{"compound": "aqueous cleavage of the Si-O bond of SiF3-OAs(OH)2 (a cluster model of arsenic-doped oxide) by water (helped by H3PO4)", "system": "microsolvated by 3 extra waters, 1 mol/L etchant, associative route", "method": "ωB97M-V/SMD//B3LYP-D4", "remark": "this method missed its lab check", "electronic energy ΔE of the third reaction intermediate (adduct) measured from the separated reactants [kJ mol⁻¹]": -41.1, "electronic energy of TS4 (Si–O bond cleavage) relative to the separated reactants [kJ mol⁻¹]": -35.0, "electronic energy of the product complex relative to the isolated reactants [kJ mol⁻¹]": -40.7}
{"compound": "Si nitride Si-N bond cleavage by HF + H3O⁺ (Si(NH2)2(OH)-N(SiH3)2 cluster, water as solvent)", "system": "microsolvated by 3 additional H2O, c(preassociated etchant) = 1 mol/L, associative path", "method": "ωB97M-V/SMD//B3LYP-D4", "remark": "this method missed its lab check", "electronic energy ΔE of the third reaction intermediate (adduct) measured from the separated reactants [kJ mol⁻¹]": -188.6, "electronic energy of the fourth transition state (hydrogen transfer) relative to the isolated reactants [kJ mol⁻¹]": -175.0, "ΔE(INT4, adduct) vs. separated reactants [kJ mol⁻¹]": -174.6, "electronic energy of the fifth transition state relative to the separated reactants (2 H transfers) [kJ/mol]": -142.7, "electronic energy of the fifth intermediate (adduct) relative to the separated reactants [kJ mol⁻¹]": -197.8, "electronic energy of the sixth transition state relative to the separated reactants (Si-N breaks) [kJ/mol]": -178.7}
{"compound": "aqueous-phase Si–N bond breaking by H3PO4 in silicon nitride modeled by the Si(NH2)F2-N(SiH3)2 cluster", "system": "microsolvated by 3 extra waters, 1 mol/L etchant, associative route", "method": "ωB97M-V/SMD//B3LYP-D4", "remark": "this method missed its lab check", "electronic energy ΔE of the third reaction intermediate (adduct) measured from the separated reactants [kJ mol⁻¹]": -107.8, "electronic energy of the fourth transition state (hydrogen transfer) relative to the isolated reactants [kJ mol⁻¹]": -88.3, "ΔE(INT4, adduct) vs. separated reactants [kJ mol⁻¹]": -108.8, "electronic energy of the fifth transition state relative to the separated reactants (H transfer) [kJ/mol]": -108.1, "electronic energy of the fifth intermediate (adduct) relative to the separated reactants [kJ mol⁻¹]": -128.4, "electronic energy of the sixth transition state relative to the separated reactants (Si-N breaks) [kJ/mol]": -101.6}
{"compound": "the aqueous cleavage of the Si-O bond of Si(OSiH3)F2-OSiH3 (a cluster model of SiO2) by water (helped by HF)", "system": "3 further explicit waters, etchant at 1 mol/L, associative path", "method": "ωB97M-V/SMD//B3LYP-D4", "remark": "this method missed its lab check", "electronic energy ΔE of the third reaction intermediate (adduct) measured from the separated reactants [kJ mol⁻¹]": -11.3, "ΔE(INT4, adduct) vs. separated reactants [kJ mol⁻¹]": -19.8, "electronic energy of TS4 (Si–O bond cleavage) relative to the separated reactants [kJ mol⁻¹]": -11.3, "electronic energy of the product complex relative to the isolated reactants [kJ mol⁻¹]": -28.9}
{"compound": "Si–N bond cleavage in Si(OH)3-NHCH3 (a cluster model of SiCN) by OH⁻ in aqueous solution", "system": "microsolvated by 3 extra waters, 1 mol/L etchant, associative route", "method": "ωB97M-V/SMD//B3LYP-D4", "remark": "this method missed its lab check", "electronic energy ΔE of the third reaction intermediate (adduct) measured from the separated reactants [kJ mol⁻¹]": -91.9, "electronic energy of TS4 (Si–N bond cleavage) relative to the separated reactants [kJ mol⁻¹]": -79.5, "electronic energy of the product complex relative to the isolated reactants [kJ mol⁻¹]": -128.2}
{"compound": "Si nitride Si-N bond cleavage by HF2⁻ (Si(NH2)2F-NHSiH3 cluster, aqueous phase)", "system": "microsolvated by 4 extra waters, 1 mol/L etchant, associative route", "method": "ωB97M-V/SMD//B3LYP-D4", "remark": "this method missed its lab check", "electronic energy ΔE of the third reaction intermediate (adduct) measured from the separated reactants [kJ mol⁻¹]": -94.9, "electronic energy of the fourth transition state (hydrogen transfer) relative to the isolated reactants [kJ mol⁻¹]": -72.2, "ΔE(INT4, adduct) vs. separated reactants [kJ mol⁻¹]": -82.3, "electronic energy of the fifth transition state relative to the separated reactants (H transfer) [kJ/mol]": -57.5, "electronic energy of the fifth intermediate (adduct) relative to the separated reactants [kJ mol⁻¹]": -66.6, "electronic energy of the sixth transition state relative to the separated reactants (Si-N breaks) [kJ/mol]": -59.0}
{"compound": "the aqueous cleavage of the Si-O bond of SiF3-OGe(OH)3 (a cluster model of SiGe's oxide) by HF with H3O⁺", "system": "3 further explicit waters, etchant at 1 mol/L, its parts already together, associative path", "method": "ωB97M-V/SMD//B3LYP-D4", "remark": "this method missed its lab check", "electronic energy ΔE of the third reaction intermediate (adduct) measured from the separated reactants [kJ mol⁻¹]": -82.0, "electronic energy of TS4 (Si–O bond cleavage) relative to the separated reactants [kJ mol⁻¹]": -57.7, "electronic energy of the product complex relative to the isolated reactants [kJ mol⁻¹]": -63.0}
{"compound": "the aqueous cleavage of the Si-O bond of Si(OSiH3)F2-OSiH3 (a cluster model of SiO2) by H2F3⁻", "system": "3 further explicit waters, etchant at 1 mol/L, associative path", "method": "ωB97M-V/SMD//B3LYP-D4", "remark": "this method missed its lab check", "electronic energy ΔE of the third reaction intermediate (adduct) measured from the separated reactants [kJ mol⁻¹]": -93.6, "electronic energy of TS4 (Si–O bond cleavage) relative to the separated reactants [kJ mol⁻¹]": -70.9, "electronic energy of the product complex relative to the isolated reactants [kJ mol⁻¹]": -87.6}